Computed values

DFT-r2SCAN run on Hf2Al3Ge3 (P-4m2) (remark: metallic, and in good metals electrons carry most of the heat) finished: K/μ = 2.94, longitudinal wave velocity = 4.52 km/s, v_t = 2.19 km/s, Debye-averaged speed of sound = 2.46 km/s, θ_Debye = 285 K, κ_min = 0.75 W m⁻¹ K⁻¹
r²SCAN+rVV10 shifted to the HSE06 gap run on C30H24MnN4O8 (P-1) finished: refractive index at 589 nm at 53° to the c axis = 1.54, refractive index at 589 nm at 51° to the c axis = 1.89, 589 nm refractive index along an indicatrix axis inclined at 45° to b = 2.05
DFT-r2SCAN run on Y2IrAuIn4 (Amm2) finished: hyperbolic spectral bandwidth Δ(ħω) = 0.00 eV, mean imaginary dielectric constant ε₂ due to interband transitions at wavelengths of 800 to 2500 nm = 28
DFT-r2SCAN run on Nd3Cu3Sb4 (I-43d) finished: EFG V_zz (Cu) = -0.149 ×10²¹ V/m², EFG asymmetry (Cu) = 0.00, abs(C_Q) for Cu = 0.793 MHz, position of the highest-frequency peak in the copper NQR spectrum = 0.397 MHz, EFG V_zz (Sb) = -17.7 ×10²¹ V/m², EFG asymmetry (Sb) = 0.00
DFT-r2SCAN run on GdY3Au4 (Pm) finished: electronic density of states N(E_F) with SO coupling = 0.65 per eV per atom
DFT-r2SCAN run on LiP (P212121) finished: effective electron mass in the a direction = 0.51 m_0, effective mass of electrons along the crystallographic b axis = 0.72 m_0, electron effective mass along [001] = 1.2 m_0
DFT-r2SCAN run on SrNiZn3 (Cmcm) finished: abs(C_Q) for Ni = 17.2 MHz, position of the highest-frequency peak in the nickel NQR spectrum = 8.66 MHz
r²SCAN+rVV10 shifted to the HSE06 gap run on C24H24CuN6O8S2 (P-1) finished: 589 nm refractive index along an indicatrix axis inclined at 9° to b = 1.66, refractive index at 589 nm for light polarized at 23° to a = 1.86, refractive index at 589 nm at 23° to the c axis = 2.66
DFT-r2SCAN run on Ca8AgGa2 (C2/m) finished: reflectance dip wavelength = 600 nm, dip reflectivity R_dip = 53 %
DFT-r2SCAN run on Ho3Os (Pnma) finished: compression modulus = 71 GPa
DFT-r2SCAN run on Sc3Ni2Al (P4/mmm) finished: formation energy = -0.5 eV per atom
DFT-r2SCAN run on Sr2Ag3ZnSn4 (P-4m2), 119Sn Mössbauer spectrum finished: site-averaged isomer shift δ_IS (CaSnO3 or SnO2 reference) = 2.04 mm/s